Compound  Symmetry  System  Method  Remark  Surface energy relative to the bulk and H2 molecules [J/m²]
GeSi4Sn(0 1 0) slab  Imm2  12.0-Å-thick slab passivated with hydrogen  PBEsol  -  0.189
3C-CSi(1 1 0) slab  F-43m  20.0-Å-thick slab passivated with hydrogen  PBE  doubtful: it includes the strain energy of another functional's geometry  -0.061
c-Si(1 1 1) slab  -  9.4-Å-thick slab passivated with hydrogen  RPBE  doubtful: it includes the strain energy of another functional's geometry  0.095
alpha-Ge(0 0 1) slab  -  5.8-Å-thick slab passivated with hydrogen  rSCAN  doubtful: it includes the strain energy of another functional's geometry  0.557
SiGe  R-3m  (0001) surface, 6.5 Å film, hydrogen-capped  LDA  -  0.150
Ge4Si(0 0 1) slab  C2/m  5.5-Å-thick slab passivated with hydrogen  LDA  doubtful: it includes the strain energy of another functional's geometry  0.194
zinc-blende GeSn(1 1 0) slab  -  4.3-Å-thick slab passivated with hydrogen  PET-OMat-S (machine-learned potential)  -  0.323
C  R-3  (10-11) surface, 10.2 Å film, hydrogen-capped  PBE  doubtful: it includes the strain energy of another functional's geometry  -1.608
Ge3Si2Sn(11-20) slab  P3m1  6.2-Å-thick slab passivated with hydrogen  LDA  doubtful: it includes the strain energy of another functional's geometry  0.067
Ge3Sn(11-20) slab  R3m  4.2-Å-thick slab passivated with hydrogen  PBE  -  0.316
Ge3SiSn2(1 0 0) slab  Imm2  6.3-Å-thick slab passivated with hydrogen  PBEsol  -  0.343
Sn2GeSi  C2/m  (001) surface, 7.5 Å film, hydrogen-capped  PBE+D3  doubtful: it includes the strain energy of another functional's geometry  0.799
α-Sn  Fd-3m  (001) surface, 6.6 Å film, hydrogen-capped  revPBE  -  0.550
GeSi3(1 0 0) slab  Fmm2  11.7-Å-thick slab passivated with hydrogen  PET-OMAD-S (machine-learned potential)  -  0.202